Simulation summary

[DFT-PBEsol] Co2AgCu2 [C2/m]: average DOS within approximately ±0.2 eV of the Fermi level = 0.953 states/eV per atom, electron spin polarization in an energy window around EF = -66.74 %, largest local magnetic moment (spin contribution) = 1.624 μB
[optB88-vdW] ScGaP2 [R-3m, no. 166]: formation energy per atom = -0.64 eV atom⁻¹